Calculated properties

formula & symmetry & system & theory & remark & result \\
\hline
Li4NI & R-3m, #166 & Ni at the Li position (4-fold site), 25% Ni substitution & LDA & - & computed widest DOS gap near the Fermi level EF 0.837 eV; computed energy gap between occupied and unoccupied states 0.000 eV \\
GeTiO3 & R-3 & sheet, 2 layers & LDA & - & valence band maximum below the vacuum level 5.60 eV \\
4H-SiC & P63mc & P substituting for C (site 2 of 2), under -1% of biaxial strain in the (0001) plane, 1 in 16 & MACE-MPA-0 (machine-learned potential) & - & energy of substitution 2.67 eV \\
Ge5Si3 & R3m, #160 & neutral vacancy on the Si sublattice (site 2 of 3), cell size N_atoms = 32 & PBEsol & - & cell spin magnetic moment 0.028 μB; largest on-site spin moment 0.002 μB \\
wurtzite AlAs & - & (10-10) surface, 10.4 Å slab & AM05 & doubtful: it includes the strain energy of another functional's geometry & γ_surf 0.69 J/m^2 \\
ZrTiN & Pmn21, #31 & (100) surface, 6.4 Å slab & r2SCAN & - & E_vac − EF 3.00 eV \\
Sc3InN4 & R-3m, #166 & (11-20) surface, 6.4 Å slab & PBEsol & - & electron affinity χ 3.08 eV \\
Fe2O3 & R-3c, #167 & (10-11) surface, 5.8 Å slab & vdW-DF-C09 & - & total magnetic moment per atom 0.78 Bohr magnetons per atom \\
WZrSi2 & Pmc21, #26 & - & PBE & - & a 3.987 angstrom; lattice parameter b 5.005 angstrom; c-axis length 6.381 angstrom; ρ_calc 8.638 g/cc; avg. NN distance rNN 2.546 angstrom; shortest interatomic distance d_min 2.480 angstrom \\
KO4Br & I41/a, #88 & - & RPBE & - & mh* (harmonic average over directions) 6.438 m₀ \\
ZnCdAl4O8 & F-43m & - & HSE06@PBE & - & computed band gap Eg 4.75 eV \\
Al2TeSe & R3m, #160 & neutral vacancy on the Te sublattice, 28-site supercell, all Δμ = 0 relative to the elemental phases & PET-OMAD-S+D3(BJ) (machine-learned potential) & - & E_f 1.76 eV \\